Calculated properties

| compound | symmetry | functional | result | experimental value |
|---|---|---|---|---|
| TiAl$_{3}$ (titanium trialuminide) | I4/mmm | r²SCAN | mean energy of a set of vacancies 1.64 eV | - |
| BaCaTe$_{4}$ | P4/nbm | the study of doping limits (r²SCAN+rVV10, against HSE06's band edges) | n-type doping limit below the conduction-band bottom 0.44 eV; p-type doping limit above the valence-band top -1.09 eV; lower doping limit -1.09 eV | - |
| Li$_{4}$ZrO$_{4}$ (lithium orthozirconate) | Cmcm | r²SCAN+rVV10 | formation energy -2.61 eV/atom | Li4ZrO4 (phase not stated): formation enthalpy = -567 kcal/mol (single crystal, 298 K) |
| Ti$_{7}$Nb(CO$_{3}$)$_{16}$ | P-1 | r²SCANh | volume 11.7 Å³/atom | - |
| CaGaN | P4/nmm | r²SCAN | formation energy -0.86 eV/atom | - |
| MgZn$_{3}$Se$_{4}$ | I-42m | HSE06 | magnetic moment 0.00 μB/atom | - |
| Hg$_{2}$NpO$_{4}$ | C2/c | r²SCAN+rVV10 | exfoliation energy 33.18 meV/Å² | - |
| CaMnO3 | Pnma | r²SCAN+U | density 4.61 g/cm³; energy above competing phases 12 meV/atom | - |